Calculated properties

Calculations on C replacing As (C_{As}) in Ga2AlP2As [P3m1, no. 156] (sublattice concentration 1/4) with DFT (r2SCAN) yield a cell parameter a of 3.841 Å, a cell length c of 9.433 Å, an avg. dopant–NN distance (4 neighbors) of 2.022 Å and a change in average atomic volume of -5.036 %.